Computed values

crystal	symmetry	system	method	density of states within about 0.2 eV of the Fermi level [states/eV per atom]
A15 V3Au	Pm-3n	+2% uniaxial strain along [110], other dimensions held	BLYP	1.806